Within r2SCAN, VCoGe (space group Pnma) is found to have an electronic DOS in a window of about ±0.4 eV centered on the Fermi energy of 0.777 states/eV per atom.
Within v2-sregTM, HfZrV2Se8 (space group P2/m) is found to have an electronic DOS in a window of about ±0.4 eV centered on the Fermi energy of 0.451 states/eV per atom, a spin polarization ratio near the Fermi energy of 68.71 % and a maximum site-projected spin moment of 1.315 Bohr magnetons.
Ti10Zn8AlGa (space group I4/mmm) was studied in WC, where its electronic DOS in a window of about ±0.4 eV centered on the Fermi energy equals 0.964 states/eV per atom.
Within PBEsol, SrCaPdNiAs4 (space group P1) (+1% uniaxial strain along [100], other dimensions held) is found to have an electronic DOS in a window of about ±0.4 eV centered on the Fermi energy of 0.377 states/eV per atom, a strain energy per atom of 0.619 meV/atom and a uniaxial normal stress (compression negative) of 1.082 GPa.
TaW3Te8 (space group P-6m2) was studied in vdW-DF-C09 (remark: doubtful), where its electronic DOS in a window of about ±0.4 eV centered on the Fermi energy equals 0.259 states/eV per atom.
CuCr2Te4 (space group Fd-3m) (spins parallel) was studied in LDA (VWN), where its electronic DOS in a window of about ±0.4 eV centered on the Fermi energy equals 0.321 states/eV per atom, its spin polarization ratio near the Fermi energy equals 41.06 % and its maximum site-projected spin moment equals 2.825 Bohr magnetons. As measured, CuCr2Te4 (spinel, Fd-3m) has an ordered moment of 3.1118 μB (for Cr, 4.2 K, B site).
Ga2Al4N5P (space group P3m1) was studied in r2SCAN, where its electronic DOS in a window of about ±0.4 eV centered on the Fermi energy equals 0.042 states/eV per atom.
Hf3ZrSb2As2 (space group P-3m1) (ordered P-3m1 structure with 20% unlike-atom pairs) was studied in PBEsol, where its electronic DOS in a window of about ±0.4 eV centered on the Fermi energy equals 0.269 states/eV per atom and its total energy with respect to the P3m1-ordered phase equals 0.025 meV/atom.
Ruddlesden–Popper bilayer strontium ruthenate (space group I4/mmm) (+2% biaxial strain parallel to (110)) was studied in HSE06, where its electronic DOS in a window of about ±0.4 eV centered on the Fermi energy equals 0.197 states/eV per atom, its spin polarization ratio near the Fermi energy equals -96.07 % and its maximum site-projected spin moment equals 1.266 Bohr magnetons.
LaCoIn4 (space group Cmcm) was studied in PBEsol, where its electronic DOS in a window of about ±0.4 eV centered on the Fermi energy equals 0.524 states/eV per atom.
Mg2ScPd9 (space group R-3m) (16 GPa) was studied in PBEsol, where its electronic DOS in a window of about ±0.4 eV centered on the Fermi energy equals 0.601 states/eV per atom.
ZrNH (space group P42/mmc) was studied in HSE06, where its electronic DOS in a window of about ±0.4 eV centered on the Fermi energy equals 0.087 states/eV per atom.
Within LDA, MgCd3Te4 (space group P21/m) is found to have an electronic DOS in a window of about ±0.4 eV centered on the Fermi energy of 0.308 states/eV per atom.
Within LDA, BaSb4O6 (space group P4/mmm) is found to have an electronic DOS in a window of about ±0.4 eV centered on the Fermi energy of 0.140 states/eV per atom.
Y6NbSe12 (space group R-3) (-3% biaxial strain parallel to (0001)) was studied in HSE06, where its electronic DOS in a window of about ±0.4 eV centered on the Fermi energy equals 0.326 states/eV per atom.
Within HSE06, ZrTiWTe6 (space group P312) is found to have an electronic DOS in a window of about ±0.4 eV centered on the Fermi energy of 0.442 states/eV per atom.